Computed values

amorphous In-Zn oxide (In:Zn = 1:2), O atom (neighbours Zn at 2.04 Å (which has 4 O), In at 2.12 Å (5 O), In at 2.16 Å (6 O), In at 2.25 Å (6 O)), defect-free, quenched sample 1, 1 eV broadening, energy scale calibrated to ZnO's measured peak by LAK with a full core hole on r²SCAN geometries (remark: not checked against measurements; a learned potential made the glass) → X-ray absorption cross-section σ at O K-edge peak 1 of 2 0.91 Mb, maximum cross-section σ$_{max}$ of O K-edge absorption peak 2 of 2 0.96 Mb
zb-GaN with 18.8% of the cations replaced by Ca and 6.25% of the N sites left vacant for charge compensation, fully relaxed, single Ga$_{39}$Ca$_{9}$N$_{45}$ SQS by DFT-PBEsol (remark: the same calculation in HSE06 missed its lab check) → calculated VBM–CBM gap (counting any defect levels) 0.71 eV
polar orthorhombic (Pca21) HfO2 with Al on 12.5% of the cation sites and compensating vacancies on 3.12% of the O sites, (111) film at -2% biaxial strain, one quasi-random Hf28Al4O62 cell, uniform polarization reversal through the tetragonal structure by DFT (LDA) (remark: the same calculation in r2SCAN+rVV10 missed its lab check; a more distorted form of the stress-free polar phase is lower; the tetragonal structure is distorted; real films switch at far lower fields) → homogeneous-switching coercive field from the path's steepest slope, forward 12.2 MV/cm, intrinsic E$_{c}$ from the steepest slope of the path (backward) 24.4 MV/cm
Rh$_{2}$Si in Pnma, Co$_{2}$Si structure with b < a < c, under uniaxial tensile stress in the [001] direction by RPBE (remark: not checked against measurements) → engineering strain at the peak of the tensile stress–strain curve 20 %